{"compound": "orthorhombic PtSi", "space_group": "Pnma", "system": "Na substituting for Si, 1 in 16", "method": "r2SCAN", "a [Å]": 5.622, "unit-cell parameter b [Å]": 3.605, "cell parameter along the c axis [Å]": 5.994, "mean dopant–neighbour distance over the 8 closest atoms [Å]": 2.751, "lattice volume change on a per-atom basis [%]": 0.757}
{"compound": "rhombohedral Sc₄Rh₂AuCu(101̄0)", "space_group": "R3̄m", "system": "6.6 Å film", "method": "rev-vdW-DF2", "mean density of states in a window of roughly ±0.2 eV centred on EF [states/eV per atom]": 0.754}
{"compound": "cubic PtZn₃", "space_group": "Pm3̄m", "system": "neutral H in an interstitial position, 32-atom cell, Pt-rich", "method": "MACE-MPA-0 (machine-learned potential)", "E_f [eV]": 0.65}
{"compound": "rhombohedral Ra₂AsI", "space_group": "R3̄m", "system": "neutral I interstitial, 28-atom cell", "method": "r2SCAN", "remark": "doubtful: differences from other cells or methods may come from unequal k-meshes, smearings or other settings", "maximum local spin moment [μB]": 0.610}
{"compound": "In₂Po₅", "system": "two-dimensional crystal", "method": "HSE06", "VBM depth below vacuum [eV]": 4.95}
{"compound": "tetragonal CdIn₂SiAs₄", "space_group": "I4̄2m", "method": "vdW-DF-cx", "atomic volume [Å³/atom]": 26.7}
{"compound": "monoclinic Li₂CdSiTeSe₃", "space_group": "Cm", "method": "PET-OMAD-S (machine-learned potential)", "transverse sound velocity vt of the polycrystalline aggregate [km/s]": 1.766, "Debye temperature from elastic constants [K]": 202.1}
{"compound": "triclinic K₂Cd₃SnP₄", "space_group": "P1", "system": "neutral Cd-on-K antisite (6-fold site), 30-atom cell, from the pure elements", "method": "r²SCAN+rVV10", "E_f [eV]": 2.28}